orthorhombic KNaAg2N2O6F2 (Imm2, No. 44) by DFT-HSE06 -> computed direct band gap 3.78 eV
monoclinic ScCa2SbO6 (P2_1/c, No. 14) by DFT-r2SCAN -> computed direct band gap 4.80 eV
orthorhombic rubidium antimonide RbSb (P2_12_12_1, No. 19) by DFT-HSE06 -> computed direct band gap 1.13 eV; vs lab value: band gap 0.88 eV
orthorhombic AlBO2 (Pmmn, No. 59) by DFT-HSE06 -> computed direct band gap 2.62 eV, density 3.46 g cm⁻³, energy relative to competing phases 378 meV/atom